Compound; Case; Theory; Remark; log10 of the forward rate coefficient in s⁻¹ per surface site at 200 °C, for unit coverages of the reactants; log10 of the forward rate coefficient in s⁻¹ per surface site at 300 °C, for unit coverages of the reactants; log10 of the forward rate coefficient in s⁻¹ per surface site at 400 °C, for unit coverages of the reactants
Rh(hfac)(ads) + H(ads) → Rh(ads) + Hhfac(ads) on Rh(100); Hhfac: hexafluoroacetylacetone (enol), hfac: hexafluoroacetylacetonate; harmonic transition-state theory on RPBE//rev-vdW-DF2; a bond is so stretched that an adsorbate may be little more than its pieces; 1.2; 3.4; 4.9
the reaction Ir(MeCp)(chd)* + H* → Ir(chd)* + MeCpH* on Ir(100); MeCpH: 1-methylcyclopentadiene, chd: 1,3-cyclohexadiene; harmonic transition-state theory on rev-vdW-DF2; "this method missed its lab check on barriers; an adsorbate's ring lies on the surface, and has nearly left its metal; the saddle is only one stage's, and another may be higher; the barrier may be far too high, as the path may not begin at the reactant's lowest pose; DFT didn't follow the whole path"; 0.1; 2.4; 4.0